Compound & Space group & Case & Functional & Remark & Formation energy [eV] \\
\hline
Mo5Cr3N8 & Pmm2 & neutral Cr vacancy (site 2 of 2), 32-atom cell, from the pure elements & HSE06 & doubtful: it includes the strain energy of another functional's geometry & -3.89 \\
Al1 C1 Ti1 W1 & P-6m2, hexagonal & point defect W$_{\mathrm{Ti}}$[0], 32-atom host supercell, chemical potentials taken from the elemental phases & SevenNet-l3i5 (machine-learned potential) & - & 1.62 \\
TiMnCoSn & F-43m & neutral Mn-on-Ti antisite, 32-atom cell, from the pure elements & r2SCAN+rVV10 & doubtful: the cells may be in different spin or electronic states, so their differences needn't come from the stated change & 1.14 \\
WPt3 & Pmmn & neutral W-on-Pt antisite (site 2 of 2), 32-atom cell, W-rich & r2SCAN & - & 0.20 \\
Ge1 Pb4 Te5 & C2/m, monoclinic & point defect V$_{\mathrm{Pb}}$[0] (site 2 of 2), 30-atom host supercell, chemical potentials taken from the elemental phases & MS2 & - & 1.71 \\
Cd2 In1 O6 Sb1 & R3, rhombohedral & point defect O$_{\mathrm{i}}$[0], 30-atom host supercell, chemical potentials taken from the elemental phases & BLYP & doubtful: it includes the strain energy of another functional's geometry & 2.50 \\
Al2 As2 Sr1 & P6$_{3}$/mmc, hexagonal & point defect Sr$_{\mathrm{i}}$[0], 40-atom host supercell, chemical potentials taken from the elemental phases & LDA & doubtful: it includes the strain energy of another functional's geometry & 0.02 \\
F6 Na2 Th1 & P-31m, trigonal & point defect Na$_{\mathrm{i}}$[0], 27-atom host supercell, chemical potentials taken from the elemental phases & SevenNet-0 (machine-learned potential) & - & -0.42 \\
Cd1 Mg1 Te4 Zn2 & I-4, tetragonal & point defect V$_{\mathrm{Cd}}$[0], 40-atom host supercell, chemical potentials taken from the elemental phases & HSE06 & doubtful: it includes the strain energy of another functional's geometry & 3.48 \\
Sr2RhCoSi2 & P-4m2 & neutral Co-on-Si antisite, 24-atom cell, from the pure elements & PBEsol & - & 3.30 \\
Ag1 Al5 Ga2 & C2/m, monoclinic & point defect V$_{\mathrm{Ga}}$[0], 32-atom host supercell, chemical potentials taken from the elemental phases & r2SCAN & - & 0.47 \\
La1 N1 O2 Sc2 & P-3m1, trigonal & point defect V$_{\mathrm{Sc}}$[0], 24-atom host supercell, chemical potentials taken from the elemental phases & LAK & doubtful: it includes the strain energy of another functional's geometry & 3.64 \\